Computed values

Crystal, Symmetry, Case, lab value, Functional, Remark, Result
SnGe₃P₄, "C2/m, no. 12", -, -, HSE06+D3(BJ), -, calculated band gap E_g 0.3 eV
Ti2Sb2TeSe, Imm2, at 1 GPa, -, PBEsol+DMFT, -, highest long-lived on-site d-electron moment in the paramagnetic (PM) phase 0.078 Bohr magnetons; maximum equal-time d-shell moment 1.609 Bohr magnetons; quasiparticle mass enhancement 1.120
ScTaAu₈, "P4/m, no. 83", -, -, r²SCAN+SOC, -, N(E) within ~0.2 eV of E_F 0.311 states/eV per atom
Na₂ZnSnSe₄, "Fmm2, no. 42", -, -, MACE-MPA-0 (machine-learned potential), -, E_form -0.7 eV/atom
Sr2RuS4, I4/mmm, -, -, DFT (r2SCAN), -, cell volume per atom 23 Å³/atom
Ca₂ZrO₄, "I4/mmm, no. 139", -, -, DFT (r2SCAN), -, calculated band gap E_g 3.6 eV
CaSb₄, "P2₁/c, no. 14", -, -, DFT (r2SCAN), doubtful, orientationally averaged effective hole mass (harmonic average) 0.491 m0
Ba₂Sc₂Sn₂O, "I4/mmm, no. 139", -, -, DFT (PBEsol), -, R(589 nm) 43.12 %; k at 589 nm 2.295; index of refraction n for 193 nm light 1.053; k at 193 nm 1.669; lowest zone-centre optic mode frequency (negative when imaginary) 67.00 cm-1
TaP, I41md, "+3% biaxial strain in the (100) plane, other dimensions held", -, DFT (LDA), -, R(589 nm) 47.46 %; index of refraction n for 589 nm light 4.030; k at 589 nm 2.320; index of refraction n for 193 nm light 2.324; k at 193 nm 2.748
Ga₂BN₃, "Imm2, no. 44", -, -, WC, -, orientationally averaged effective hole mass (harmonic average) 0.490 m0
VGa₄, "Im3̄m, no. 229", -, -, DFT (r2SCAN), -, cell volume per atom 19 Å³/atom
Hf2SnGeO8, Pmmn, -, -, DFT (PBEsol), -, cell volume per atom 12 Å³/atom
KIn₆, "Pm3̄m, no. 221", -, -, PET-OMAD-S (machine-learned potential), -, lowest zone-centre optic mode frequency (negative when imaginary) -42.60 cm-1
Sr₂Ca₃Pt₂, "C2/m, no. 12", -, -, hybrid DFT (HSE06), -, calculated band gap E_g 0.0 eV
BeMgHgSe₃, "Cm, no. 8", -, -, hybrid DFT (HSE06), -, mean bond length between the Mg site and its 4 nearest neighbours 2.557 Å
Bi2YS4Cl, C2/m, at 1.5 GPa, -, SCAN, -, calculated lowest direct bandgap 2.156 eV
FeCu₃, "I4/mmm, no. 139", -, -, LDA+SOC, -, N(E) within ~0.2 eV of E_F 0.925 states/eV per atom; largest atomic spin magnetic moment 2.556 Bohr magnetons; max. abs. orbital moment on a single atom 0.074 Bohr magnetons
Ba₂NiF₆, "P3̄m1, no. 164", -, "Ba2NiF6 (tetragonal, I4/mmm): ordered moment = 1.9 μB (for Ni, 4.2 K)", MN15, -, largest atomic spin magnetic moment 1.754 Bohr magnetons
Al6C3N2, R-3m, at 12 GPa, -, hybrid DFT (HSE06), doubtful: so small a gap may close between the k-points, calculated band gap E_g 0.1 eV
Fe5Ni4Si3, C2/m, -, -, PBEsol+DMFT, -, highest long-lived on-site d-electron moment in the paramagnetic (PM) phase 2.267 Bohr magnetons; maximum equal-time d-shell moment 2.560 Bohr magnetons
rock-salt neptunium nitride, -, -, "saturation moment per atom = 0.7 μB (NaCl type, extrapolated to 0 K)", DFT (PBEsol), -, net spin moment 1.4 Bohr magnetons per atom
B₃P₂As, "Pmm2, no. 25", at 8 GPa, -, GFN1-xTB (tight binding), -, cell volume per atom 12 Å³/atom
MgZn₂Te₃, "I4̄m2, no. 119", -, -, AM05, -, calculated lowest direct bandgap 1.513 eV
MgInB4, P6/mmm, -, -, DFT (r2SCAN), -, N(E) within ~0.2 eV of E_F 0.151 states/eV per atom